Computed values

We ran EAM (force field) on Pd4Cu [I4/mmm] (remark: without LO-TO splitting) and found that its ω$_{max}$(Γ) is 219 cm-1.

We ran revTPSS on AlSCl [P-1] and found that its calculated E$_{g}$ is 4.20 eV.

When CsKO2Cl [Cm] is calculated with GGA-PBEsol, the V/N is 26.5 A^3/atom.

When Zn$_{2}$Be$_{2}$Se$_{3}$Te [R3m] is calculated with GGA-PBEsol, the lowest zone-center optical phonon frequency (negative if imaginary) is 37.94 cm-1.

We ran r2SCAN meta-GGA on GaSnRbF$_{6}$ [P1] (remark: doubtful) and found that its harmonic mean of the directional hole effective masses is 2.416 m₀, its Hill-averaged shear modulus G$_{H}$ is 13.95 GPa, its VRH Young's modulus is 34.62 GPa, its Poisson's ratio (Hill) is 0.241 and its longitudinal wave velocity of the polycrystalline aggregate is 3.037 km/s.

We ran DFT-LDA on Al$_{3}$CoRu$_{2}$ [Cmmm] and found that its calculated E$_{g}$ is 0.00 eV.

When Tl$_{3}$LiFr$_{2}$Cl$_{6}$ [Amm2] is calculated with PET-MAD-S 1.6 (machine-learned potential), the lowest zone-center optical phonon frequency (negative if imaginary) is -192.3 cm-1.

We ran PBEsol+DMFT on Co$_{2}$MoTa$_{3}$ [Fmm2] (remark: doubtful: differences from other cells or methods may come from unequal k-meshes, smearings or other settings) and found that its effective mass enhancement is 1.112.